ScH₂ on top of GaAs(110)
functional: DFT (r2SCAN)
interfacial energy: 0.51 J/m^2

Mo₃Si on top of Si(100), with Bi segregation
functional: r²SCAN with HSE06 band edges
remark: this method failed its lab check
n-type Schottky barrier height: 0.43 eV
p-type Schottky barrier height: 0.68 eV

Pt₂Te₃ on top of ZnO(0001̄)
functional: r²SCAN with HSE06 band edges
remark: this method failed its lab check
n-type Schottky barrier height: 1.57 eV
p-type Schottky barrier height: 0.93 eV

Cu(111) coating on Sb₂O₃(100)
functional: r²SCAN+rVV10
interfacial distance: 2.32 Å

WC-type MoP(101̄0)/tetragonal BaAu₂O₄(101) stack
functional: r²SCAN+rVV10
remark: this method failed a lab check: work of separation
work of separation: 1.66 J/m^2

Pm-3n Nb3Au(111) on R-3m GaGeTe(0001)
functional: r²SCAN+rVV10
remark: this method failed a lab check: work of separation
work of separation: 1.91 J/m^2

Zr(0001) coating on LaOCl(001)
functional: r²SCAN+rVV10 with HSE06 band edges
n-type Schottky barrier height: 0.96 eV

a-Ba₀.₇La₀.₃O₁.₁₅/GaN
functional: r²SCAN with hybrid band edges
remark: a learned potential made the glass
valence band step from Ba₀.₇La₀.₃O₁.₁₅ to GaN: -0.196 eV

FeZr in contact with a-HfO₂
functional: DFT (r2SCAN)
remark: a learned potential made the glass; this method failed a lab check: effective work function on HfO₂
gate electrode EWF: 3.557 eV

largely disordered Zr3Rh on amorphous Al2O3
functional: DFT (r2SCAN)
remark: a learned potential made the glass; this method failed its lab check
gate electrode EWF: 3.961 eV

a-Al₀.₈Er₀.₂O₁.₅/4H-SiC
functional: r²SCAN with hybrid band edges
remark: a learned potential made the glass; 4f levels left out
valence band step from Al₀.₈Er₀.₂O₁.₅ to 4H-SiC: 2.636 eV

tetragonal TiAl₃(001)/TiO₂(112) [I4₁/amd] stack
functional: r²SCAN+rVV10
shortest distance across the interface: 1.86 Å
interfacial dipole energy: -1.11 eV

I-42d CdSnAs2(110) on F-43m ZnTe(110)
functional: r²SCAN+rVV10 with HSE06 band edges
remark: not checked against measurements
valence band step from ZnTe to CdSnAs₂: 0.22 eV
conduction band step from ZnTe to CdSnAs₂: -1.62 eV

TiSi₂(010) [Fddd]/monoclinic Bi₂O₃(101̄) stack
functional: r²SCAN+rVV10
remark: this method failed a lab check: work of separation
work of separation: 1.39 J/m^2

Ta₃Sn on top of 6H-SiC(0001)
functional: r²SCAN with HSE06 band edges
remark: this method failed its lab check
n-type Schottky barrier height: 0.70 eV
p-type Schottky barrier height: 2.21 eV

monolayer Mo₀.₇₅W₀.₂₅Se₂ stacked on monolayer WSSe
functional: r²SCAN+rVV10 with HSE06 band edges
conduction band step from WSSe to Mo₀.₇₅W₀.₂₅Se₂: -0.413 eV